Computed values

crystal  symmetry  system  functional  remark  result
Hf3Ta2NbC6  P-3m1  Ti substituting for Hf (site 2 of 2), 1 in 9  r2SCAN  -  N(E) within ~0.4 eV of EF 0.267 states/eV per atom
V3Ru  Fm-3m  neutral V vacancy (next to 4 Ru and 4 V), 32-atom cell  PBEsol  -  N(E) within ~0.4 eV of EF 0.865 states/eV per atom
PbSiC2  Amm2  -  SCAN  -  N(E) within ~0.4 eV of EF 0.218 states/eV per atom
Fe8Co7Ni  I4/mmm, No. 139  neutral Co vacancy (VCo) (site 4 of 4), 32-atom cell  PBEsol  -  N(E) within ~0.4 eV of EF 0.890 states/eV per atom; DOS spin polarization near EF -63.96 %; net spin magnetic moment per cell 67.34 Bohr magnetons; largest atomic spin magnetic moment 2.788 Bohr magnetons
SrAg3Ga9  P-1, No. 2  -  HSE12s  -  N(E) within ~0.4 eV of EF 0.295 states/eV per atom
BaTeSe  Imm2, No. 44  neutral Se vacancy (VSe) (next to 2 Te), 36-atom cell  PBEsol  doubtful: it relaxed to a cell whose proportions differ from the given one's by over 8%  N(E) within ~0.4 eV of EF 0.158 states/eV per atom
AuSnBi  R3, No. 146  -  r2SCAN  -  N(E) within ~0.4 eV of EF 0.453 states/eV per atom
ordered W0.5Mo0.5Ge0.5Si1.5  P4mm, No. 99  Sn dopant on a Si site (SnSi) (next to 4 Ge, 1 Mo, 1 Si and 4 W), 1 in 12  r2SCAN+rVV10  -  N(E) within ~0.4 eV of EF 0.132 states/eV per atom
CaCu4Si3  P4/mmm, No. 123  Sb dopant on a Si site (SbSi) (5-fold site), 1 in 12  r2SCAN+SOC  -  N(E) within ~0.4 eV of EF 0.325 states/eV per atom
SrCa2LaNi  P4/mmm, No. 123  neutral Ca vacancy (VCa), 30-atom cell  SOGGA  -  N(E) within ~0.4 eV of EF 0.961 states/eV per atom
Cr2Rh  Fd-3m, No. 227  Ni dopant on a Cr site (NiCr), 1 in 16  MS0  -  N(E) within ~0.4 eV of EF 0.797 states/eV per atom
MnTa2S4Se2  P3m1, No. 156  Zr dopant on a Ta site (ZrTa) (site 1 of 2), 1 in 8  PBEsol  not the ground state  N(E) within ~0.4 eV of EF 0.604 states/eV per atom; DOS spin polarization near EF -1.97 %; net spin magnetic moment per cell 10.4 Bohr magnetons; largest atomic spin magnetic moment 3.139 Bohr magnetons